Ba<sub>2</sub>SnTe<sub>3</sub> (C2/c, no. 15), (001) slab, slab thickness = 13.6 Å by WC (remark: doubtful: it includes the strain energy of another functional's geometry) -> surface energy 0.4 J/m²
Rh<sub>5</sub>Pt<sub>7</sub> (C2/m, no. 12), Ir-for-Pt substitution (next to 6 Pt and 6 Rh), 1 out of 21 by HSE06 hybrid DFT -> substitution energy 0.0 eV
TaSi<sub>2</sub> (P3<sub>1</sub>12, no. 151), Au-for-Ta substitution, 1 out of 9 by r2SCAN meta-GGA -> density of states within about 0.4 eV of the Fermi level 0.285 states/eV per atom
La2RuCo3 (P63/mmc), (10-10) surface, 4.4 Å film by GGA-PBEsol -> net magnetic moment 0.7 μB per atom
BaVNiAs<sub>2</sub> (I-4m2, no. 119) by PET-OMat-S (machine-learned potential) -> volume 21 Å³ per atom
WCl4 (C2/m) by r²SCAN+D3(BJ) -> formation energy -1.1 eV per atom [lab value: formation enthalpy -443.1 kJ/mol (298 K)]
Ti5In2 (C2/m), Tl substituting for In, 1 in 8 by r2SCAN meta-GGA -> lattice constant a 9.839 Å, lattice constant b 3.894 Å, lattice constant c 6.688 Å, mean distance from the doped site to its 12 nearest neighbours 2.981 Å, change in volume per atom 0.133 %
La<sub>2</sub>Ir<sub>5</sub>Ni<sub>5</sub> (Pmmm, no. 47), Cu-for-Ir substitution (next to 4 Ir and 4 Ni), 1 out of 10 by r2SCAN meta-GGA -> substitution energy 0.6 eV